First-principles data

According to DFT (r2SCAN), a Ga atom (bonded to 5 O; 3.47 Å from the defect) at interstitial H (charge +1; as a hydroxyl; nearest metals Ga at 2.5 Å, Zn at 2.7 Å, Zn at 2.7 Å, In at 2.8 Å and Zn at 2.8 Å) in amorphous InGaZnO4 (cooled at 3 K/ps) (remark: such values missed their lab check; a learned potential made the glass) has a ⁷¹Ga QCC (C_Q) of 4.6 MHz and an EFG asymmetry parameter η of 0.84.

According to DFT (r2SCAN), a Ga atom (bonded to 5 O; 3.82 Å from the defect) at an O vacancy (charge +2; the missing O was bonded to 3 Ga; nearest metals Ga at 2.4 Å, Ga at 2.5 Å, Ga at 2.6 Å, Ga at 3.5 Å and Ga at 3.5 Å) in Ga₂O₃ in the amorphous phase (remark: such values missed their lab check; a learned potential made the glass; includes a lasting rearrangement of the glass) has a ⁷¹Ga QCC (C_Q) of -14.8 MHz and an EFG asymmetry parameter η of 0.51.